With HSE06 ΔSCF on r2SCAN+rVV10 geometries, we obtain for an O atom (in C2H3O2; bonded to C, and to In of the surface; accepting an H bond from O) of reacted acetic acid (split into C2H3O2 (on In) and H (on O)) on (111) facet of In2O3 in the bixbyite structure, hydroxylated to 3.4 bridging OH per nm² (at a coverage of 0.56/nm²) (remark: not checked against measurements; other products may be lower) a core-level O 1s binding-energy shift (relative to O bonded to C in gaseous AcOH) of -1.85 eV.
Calculations on the band of the symmetric Mo-F stretch of F bonded to Mo and W (mixed with the W-F stretch of F bonded to Mo and W; one mode per cell) at the reacting site after the step MoF6 → MoF5* + F* on clean (110) surface of tungsten (simulation cell of 1.1 nm²) with r2SCAN+rVV10 (remark: such values missed their lab check in r2SCAN+rVV10; the product may have lower forms) yield a harmonic wavenumber of 358 cm-1.
With LDA on r2SCAN+rVV10 geometries, we obtain for a free-standing (101) slab of polar orthorhombic (Pca21) ZrO2 with 8 cation layers (polar c axis, 1 HCl adsorbed on each surface per 37 Å² cell, surfaces labeled by the as-cut polarization) (remark: not checked against measurements; the film left that phase as it relaxed, and what it became depends on the search; the bare film is only metastable) an energy change from the bare film (per HCl taken up, negative if favorable) of -3.163 eV.
Calculations on the In_{i} defect in W2C (P-31m, No. 162) with PBEsol on r2SCAN geometries (remark: not checked against measurements) yield a solution energy (against bulk In) of 7.71 eV.